Simulation summary

We ran PBEsol on the band of the bend of SiH bonded to three Si (6 modes per cell) at the reacting site before the step Si-H* + CoCp2 → Si-C5H5* + CoH(C5H5) on hydrogen-terminated silicon (100)-(2×1) with one hydrogen atom at each end of every dimer (1.2 nm² cell) (remark: not checked against measurements) and found that its IR band intensity per simulation cell (electric field along the surface normal) is 0.4 km/mol.